## the reaction CH3C(CH)O* + O* → CH3C(C)O* + OH* on Pt(111)
rev-vdW-DF2 results
remark: not checked against measurements
reaction energy (each species adsorbed separately): -0.10 eV

## cubic MgO (Fm-3m), carbon on the oxygen site (C$_{O}$), net spin 1 μB at charge +3 and 2 μB at charge +2, in a metastable form at charge +2
r2SCAN meta-GGA results
remark: it has rearranged away from the named sites; one charge is never the lowest (negative U); a lower electronic state was found; such energies were too low in their lab check
vertical emission energy if radiative (electron capture at charge +3): 1.00 eV
vertical photoionization energy (electron release from charge +2): 3.98 eV
vertical emission energy if radiative (hole capture at charge +2): 1.72 eV
vertical photoionization energy (hole release from charge +3): 4.69 eV

## [Bi(C$_2$O$_4$)(OH)(H$_2$O)$_3$] dissolved in water, pentagonal pyramidal, singlet, ligand bound by 2 carboxyl O; ligand, in any protonation state: oxalate
B3LYP-D4/C-PCM with no outer waters results
O-H bond length of the most positive H: 0.972 Å
zero-point energy: 286.9 kJ/mol
coordination number of Bi: 6

## O vacancy near the interface of SiO$_2$ on polar 4H-SiC surfaces, 5.2 Å into the amorphous SiO2 from interface 1, the Si face, (0001), of 4H-SiC against SiO2, total charge 0, reaction: Si-Si + a free H atom → Si• + H-Si, or a bridge of H
HSE06 hybrid DFT results
remark: one path at one site in one model; not checked against measurements
reaction energy (final less initial state): -1.94 eV

## cluster of 2 Au atoms on the bare InP(110) surface, lowest form found, unreacted with the surface
rev-vdW-DF2 results
remark: the same calculation in r2SCAN+rVV10 missed its lab check; a cluster changed between flat and heaped in this method
binding energy per atom against isolated adatoms (positive if bound): 0.49 eV
energy to detach one atom as an isolated adatom: 0.97 eV
energy per atom relative to the bulk metal: 0.52 eV
binding energy per atom against free atoms (positive if bound): 2.85 eV

## CHCCHCHCO/Ir(100) adsorption system
rev-vdW-DF2 results
net Bader charge on the adsorbate: -0.56 e
work function change on adsorption (one adsorbate per 1.19 nm²): -0.31 eV
highest harmonic wavenumber of the adsorbate: 3022 cm-1

## 8-cation-layer unsupported (100) slab of anatase TiO$_2$ (space group I41/amd), 2×1 cell, with 3 × (O added as a peroxide) on each face per 72 Å² cell
r²SCAN+rVV10 results
remark: not checked against measurements
surface energy (mean of both faces, relative to the crystal and free O2 at 0 K): 1.4 J/m2
energy change from the bare film (per O added as a peroxide, taking up O2, negative if favorable): 0.649 eV
magnitude of the difference between its faces' vacuum levels: 0.00 eV
change in ionisation energy from the bare film (from the bulk band edge, mean of both faces): 0.24 eV

## Pt(CH$_3$)$_2$(CO)$_2$ + Si$_2$H$_6$ → Pt(SiH$_3$)(CH$_3$)(CO)$_2$ + SiH$_3$CH$_3$ (silylation, gas phase)
PW6B95-D3(BJ)//ωB97X-D3(BJ) results
remark: not checked against measurements; a far lower saddle may exist
transition-state enthalpy at 298 K (relative to the separated reactants, singlet path, step 1 of 2): 81.9 kJ/mol

## one Zr atom on free-standing single-layer h-BN with a tetravacancy (one N and its three neighbours) having 6 H-terminated rim atoms, one H each
HSE06+rVV10 on r²SCAN+rVV10 geometries results
remark: the same calculation in r2SCAN+rVV10 missed its lab check
binding energy (at its deepest site, against the free atom, positive if bound): 1.17 eV
energy relative to the free atom (at the transition state for passing through): -0.05 eV
energy relative to an adatom on the pristine sheet (at its deepest site): -0.06 eV
energy relative to an adatom on the pristine sheet (at the transition state for passing through): 1.06 eV

## hydroxyl-terminated monoclinic HfO$_2$(-111) with 2.3 terminal and 2.3 bridged OH per nm², band of the antisymmetric Hf-O stretch of O bonded to three Hf and Ru (the higher in wavenumber of 2 such; one mode per cell) at the reacting site after the step O-H* + RuCp2 → O-Ru(C5H5)* + CpH, 1.3 nm² cell
r²SCAN+rVV10 results
remark: not checked against measurements; the product may have lower forms; less sure, as it couples to atoms that were held
infrared intensity (per cell, field normal to the surface): 17 km/mol

## zincblende SiC, iron on the silicon site (Fe$_{Si}$), net spin 2 μB at charge +2 and 1 μB at charge +1
HISS results
remark: the spin is unsure; such values missed their lab check
vertical emission energy if radiative (electron capture at charge +2): 2.39 eV
vertical photoionization energy (hole release from charge +2): 0.37 eV

## In dangling bond (back-bonded to two As and one O) near the HfO$_2$/In-terminated InAs(001) interface, 0.3 Å into the InAs from interface 1, the upper cation-terminated (001) face of InAs against HfO2, total charge 0, reaction: among the atoms of In• + HF, a step that breaks As-In and F-H and forms As-H
HSE06 hybrid DFT results
remark: one path at one site in one model; the start was held apart, and is no minimum; the path dips below its start; not checked against measurements
energy of the initial state relative to the neutral dangling bond alone and HF in the gas: 0.09 eV

## AlP (F-43m) with Te replacing 3.12% of the P atoms (7.6×10²⁰ cm⁻³), periodic array of neutral dopants, at the undoped r2SCAN lattice, no spin-orbit coupling
TASK on r²SCAN geometries results
remark: not checked against measurements
number of free electrons per dopant: 1

## one Ni atom adsorbed on (2×1)-O/W(110) with 1/2 ML O at 3-fold hollow sites, unreacted with the surface
r²SCAN+rVV10 results
remark: this method missed its lab check
binding energy against the free atom (positive if bound): 3.88 eV

## the reaction Al(N(CH3)2)2(acac)* → Al(N(CH3)2)2* + acac* on Al/Cu-terminated η2-CuAl(001) (axes b < c < a), acac: acetylacetonate
RPBE//rev-vdW-DF2 results
remark: this method puts whole depositions too far uphill
reaction energy (each species adsorbed separately): -0.27 eV

## Ge(100)-(2×1), with one F on each dimer atom, etch step (*Ge)GeF3 + H2O(g) → *GeH + GeF3(OH)(g) (H2O breaking the last Ge-Ge back bond; once the site has reacted with 2 F2), 1.28 nm² cell
r²SCAN+rVV10 results
remark: other bonds change too; the saddle covers only a later part of the step
Ge-O distance at the transition state (a bond that the reaction forms): 1.78 Å
Ge-H distance at the transition state (a bond that the reaction forms): 1.86 Å
O-H distance at the transition state (a bond that the reaction breaks): 1.18 Å
Ge-Ge distance at the transition state (a bond that the reaction breaks): 4.04 Å
lower bound on the transition state's imaginary frequency: 565 cm-1

## *N$_2$O → *NO + *N on CH$_2$CHCHCH$_2$*-precovered Mo(110), 1.8 CH$_2$CHCHCH$_2$* nm⁻², 1.12 nm² cell
r²SCAN+rVV10//rev-vdW-DF2 results
remark: the same calculation in rev-vdW-DF2 missed its lab check on clean surfaces' barriers; the layer rearranges into a lower form than its reference; the layer has a lower arrangement that the search missed; the layer rearranges into a higher form than its reference, and a lower one may exist
reverse activation barrier from the separately adsorbed products: 3.01 eV

## cubic ordered Ga$_{0.875}$Al$_{0.125}$As (F-43m), beryllium on the gallium site (Be$_{Ga}$), an ordered alloy, on the 4a site with 4 As neighbours at a mean 2.46 Å
HSE06 hybrid DFT results
remark: not checked against measurements
highest stable charge: 0.00 e
lowest stable charge: -1 e

## monoclinic ZrO$_2$ (P2$_1$/c), nitrogen–hafnium defect pair (N$_{O}$–Hf$_{Zr}$), charge +2, spin 1/2, on the O site with 3 Zr at a mean 2.09 Å, about C1 symmetry, nucleus: O with 1 N at 1.38 Å and 3 Zr at 2.29 to 2.31 Å, 1.38 Å from the atom with the most spin
r²SCAN on HSE06 geometries results
remark: in a test radical the isotropic part was over 25% off the all-electron value
isotropic ¹⁷O hyperfine coupling a: -24.4 MHz
axial ¹⁷O hyperfine coupling b (A∥ = a + 2b): -22.7 MHz

## B4 ZnO, vacancy–silver defect pair (Vac$_{O}$–Ag$_{Zn}$), net spin 1 μB at charge 0 and 0 μB at charge -1
HSE06 hybrid DFT results
remark: one charge is never the lowest (negative U); such values missed their lab check
emission width at 0 K (hole capture at charge -1): 0.37 eV

## amorphous In-Ga-Zn oxide (In:Ga:Zn = 10:1:1), O atom (bonded to 3 In at 2.02 to 2.11 Å), defect-free, quenched sample 6
LAK on r²SCAN geometries results
remark: such values missed their lab check; a learned potential made the glass
quadrupole coupling C_Q of ¹⁷O: 3.45 MHz

## (110) surface of silicon with every outermost atom terminated by a single hydrogen atom, etch step (*Si)(*SiH)2Si(OH) + HF(g) → (*SiH)2SiF(OH) + *SiH (HF breaking the Si-Si back bond), 1.25 nm² cell
r²SCAN+rVV10 results
Si-F distance at the transition state (a bond that the reaction forms): 2.08 Å
Si-H distance at the transition state (a bond that the reaction forms): 1.99 Å
F-H distance at the transition state (a bond that the reaction breaks): 1.02 Å
Si-Si distance at the transition state (a bond that the reaction breaks): 3.00 Å
lower bound on the transition state's imaginary frequency: 261 cm-1

## SiH3SiHSiH3 adsorbed on Si-terminated tetragonal WSi2(112) precovered with 14.5 F per nm², 1.24 nm² cell
rev-vdW-DF2 results
remark: the surface itself rearranges; the layer rearranges into a higher form than its reference, and a lower one may exist; the layer has a lower arrangement that the search missed; may include a further rebuilding of the surface
net Bader charge on the adsorbate: 0.34 e
work function change on adsorption: -0.40 eV
highest harmonic wavenumber of the adsorbate: 2208 cm-1

## Sr-doped, O-deficient tetragonal Hf$_{0.5}$Zr$_{0.5}$O$_2$ (P42/nmc) with Sr on 3.12% of cation sites and compensating vacancies on 1.56% of O sites, clamped to the polar phase's (111) plane at -3% biaxial strain, in its own lowest orientation, one quasi-random Zr16Hf15SrO63 cell
DFT (PBEsol) results
remark: the same calculation in r2SCAN+rVV10 missed its lab check; the tetragonal cell is distorted, and is tetragonal only on average
energy relative to the polar Pca21 film: -18.2 meV per formula unit

## Ni3Si (Pm-3m), P trapped at a vacancy of Ni
r²SCAN+rVV10 on rescaled r²SCAN geometries results
remark: not checked against measurements; the small cell strains the interstitial, raising its energy
log10 of the vacancies per host atom needed to trap half of the P (100 °C): -59.3
log10 of the vacancies per host atom needed to trap half of the P (400 °C): -33.1
log10 of the vacancies per host atom needed to trap half of the P (800 °C): -21.0

## amorphous phase of In-Ga-Zn-O with 4:1:1 cation stoichiometry, O atom (bonded to 4 In; 3.44 Å from the defect) at an O vacancy with one H 4.2 Å away (charge -1; as H on metal; the missing O was bonded to 1 In and 2 Ga; the metals nearest to the vacant site are Zn at 1.7 Å, In at 1.8 Å, In at 2.3 Å, In at 2.4 Å and Ga at 3.5 Å)
LAK on r²SCAN geometries results
remark: such values missed their lab check; a learned potential made the glass; metals trap two of the electrons, and in HSE06 such forms are almost never as stable as charge +1
quadrupole coupling C_Q of ¹⁷O: 0.68 MHz

## reaction Ru(Me-amd)2(CO)2* → Ru(Me-amd)2(CO)* + CO* on Ru(10-15) precovered with 5.9 CH3 per nm², 1.69 nm² cell, Me-amd: N,N'-dimethylacetamidinate
harmonic transition-state theory on rev-vdW-DF2 results
remark: this method missed its lab check on clean surfaces' barriers; the saddle has no imaginary mode on a rigid slab; the layer rearranges into a higher form than its reference, and a lower one may exist; the search may have missed a lower arrangement of the layer; may be too fast, as any rise to the separated fragments isn't counted
log10 of the reaction probability per collision from the gas (300 °C, if the layer doesn't block it): -0.9

## V_O near the SiO$_2$/Al$_{0.25}$Ga$_{0.75}$N interface on the polar faces of Al$_{0.25}$Ga$_{0.75}$N, 3.0 Å into the amorphous SiO2 from interface 1, the metal face, (0001), of Al0.25Ga0.75N against SiO2, total charge 0, reaction: Si-Si + H2O → Si-OH + H-Si
HISS + transition-state theory with a kT/h prefactor results
remark: one path at one site in one model; the molecule starts bonded to another atom; may include a change elsewhere in the stack; more than one step, with one saddle converged; not checked against measurements
log10 of the zero-point-corrected forward rate per second (at 125 °C): -32.2
log10 of the zero-point-corrected forward rate per second (at 400 °C): -13.5

## Zn2SnO4 (P4122) with Ga on 12.5% of the Zn sites (3.1×10²¹ cm⁻³), periodic array of neutral dopants, site beside 6 O, at the undoped r2SCAN lattice, site symmetry 2, no spin-orbit coupling
r2SCAN meta-GGA results
remark: not checked against measurements; another form is close in energy, and other methods may prefer it
Fermi level above the conduction band edge (undoped host with as many electrons in jellium): 1.935 eV

## rearranged form of amorphous Si3N4 with NH2 and NH, one impact of a neutral 25 eV Ne atom, incident along the normal, aimed at a point 0.1 Å from the highest Si atom, on a line that passes 0.60 Å from H 0.7 Å above the top and 0.66 Å from N at the top, slab at 0 K, depths below the host's highest atom, negative above it
r²SCAN molecular dynamics results
remark: one trajectory, not a mean; a learned potential made the glass
gain in potential energy (at 121.1 fs): 12.86 eV
gain in potential energy (at 363.8 fs): 10.07 eV

## hexagonal IrAl$_3$ (P6$_3$/mmc), freestanding (0001) thin film (t = 1.93 nm), 15 atomic layers, both faces Al-terminated and cut 1.32 Å above the next Al/Ir layer
PBEsol on rescaled r²SCAN geometries results
density of states at the Fermi level: 0.291 states/(eV atom)

## fluorite CoSi$_2$ Σ3 (112)[1-10] symmetric tilt grain boundary with P replacing Co, 0.96 solute atoms per nm²
PBEsol + Landauer transport results
remark: the same calculation in r2SCAN missed its lab check on pure metals' clean boundaries; may not be converged
specific resistance added to the clean boundary's: -0.28 fΩ m²
specific resistance: 1.32 fΩ m²
mean electron reflection probability: 51.9 %
Landauer conductance per area: 0.3932 ×10¹⁵ S/m²